Computed values

crystal  symmetry  case  functional  remark  result
RbGaSbH  P3m1, no. 156  -  SevenNet-l3i5+D3(BJ) (machine-learned potential)  without LO-TO splitting  highest zone-center phonon 1308 cm⁻¹
Ti5Cd  P2/m, no. 10  -  PET-OMat-S (machine-learned potential)  -  volume 17.9 Å³ per atom
VWSi2C4  P3m1, no. 156  in the unit cell of NbWSi2C4  SG4  -  density of states within about 0.2 eV of the Fermi level 0.320 states/eV per atom
Ga4B2N4AsP  Cm, no. 8  -  DFT (PBEsol)  -  volume 11.8 Å³ per atom
WIrCuAl3  P2/m, no. 10  -  DFT (PBEsol)  -  density 8.478 g/cm³; mean distance to the nearest neighbour 2.607 Å; lattice constant a 5.229 Å; lattice constant b 4.290 Å; lattice constant c 5.231 Å; β of the conventional cell 119.7 °
NaAgGa2O4  R-3m, no. 166  superlattice with 1/1 periodicity  DFT-LDA  -  volume 11.7 Å³ per atom
Fe5Ga  Cmmm, no. 65  -  DFT-LDA  doubtful: it includes the strain energy of another functional's geometry  formation energy 0.01 eV per atom
In2Pb  C2/m, no. 12  -  DFT-LDA  -  density of states within about 0.2 eV of the Fermi level 0.423 states/eV per atom
LaScIn2O6  R-3, no. 148  -1.6% axial strain in the [11-20] direction  DFT (PBEsol)  without LO-TO splitting  highest zone-center phonon 587 cm⁻¹
Ba4CuAg7  Fmm2  -  DFT (PBEsol)  -  density of states within about 0.4 eV of the Fermi level 0.442 states/eV per atom; shear modulus (Hill average) 17.46 GPa; Young's modulus (Hill average) 45.74 GPa; highest zone-centre vibration of the computed cell 150.9 cm⁻¹; energy of mixing from BaAg2 and BaCu2 in the P6/mmm structure 5.265 meV/atom; Poisson's ratio (Hill average) 0.310
Sn3Hg2PbS6  P-31m, no. 162  -  PET-MAD-S 1.6 (machine-learned potential)  doubtful: the cell and its end members may not have kept one structure  energy of mixing from SnHgS2 and SnPbS2 in the P-3m1 structure 93.14 meV/atom
BePbZnCdS4  I-4, no. 82  -  DD-PBE0  -  calculated band gap 1.88 eV
Mg4SnGeO8  F-43m, no. 216  -  r2SCAN+D3(BJ)-ATM  -  volume 10.6 Å³ per atom
In3Al2N3Sb2  R3m, no. 160  -  HLE17  -  density of states within about 0.2 eV of the Fermi level 0.169 states/eV per atom
AlGaS2Te  Cc, no. 9  -  MS1  -  energy of mixing from Ga2S2Te and Al2S2Te in the I41md structure -1.278 meV/atom
BaGe2O3  Imma, no. 74  -  SevenNet-l3i5 (machine-learned potential)  -  shear modulus (Hill average) 10.39 GPa; Young's modulus (Hill average) 28.32 GPa; Poisson's ratio (Hill average) 0.363; longitudinal speed of sound in a polycrystal 3.206 km/s; transverse speed of sound in a polycrystal 1.489 km/s; elastic Debye temperature 185.4 K